Computed values

1. Ba4As2HBr (R-3m): DFT-r2SCAN lowest zone-centre optic mode frequency (negative when imaginary) 31.44 1/cm, ⟨ε_∞⟩ 5.811, directionally averaged long-wavelength refractive index 2.410
2. ZrIrNiSi2 (I-4m2, No. 119), constrained to the ZrCoNiSi2 lattice: HISS (remark: without LO-TO splitting) highest-frequency Γ mode without LO–TO splitting 641 1/cm
3. AuInS2 (R-3m, No. 166): DFT-PBEsol lowest zone-centre optic mode frequency (negative when imaginary) 63.15 1/cm
4. MgSiAs2 (Cm, No. 8): PET-MAD-S 1.6 (machine-learned potential) lowest zone-centre optic mode frequency (negative when imaginary) 47.70 1/cm
5. Rb2HOCl (P21/m, No. 11): r²SCAN+D3(BJ)-ATM ⟨ε_∞⟩ 2.342, directionally averaged long-wavelength refractive index 1.530
6. YCo2BSi (I4mm, No. 107): TM V/N 13 Å³ per atom
7. Fe2Zn2OTe3 (C222, No. 21): PET-OMat-S (machine-learned potential) bulk modulus 41 GPa
8. MgRh2Si (Fm-3m, No. 225): HSE12 electronic density of states near the Fermi level (within about 0.2 eV) 0.152 states/eV per atom, ⟨v_F⟩ 8.028 10⁵ m/s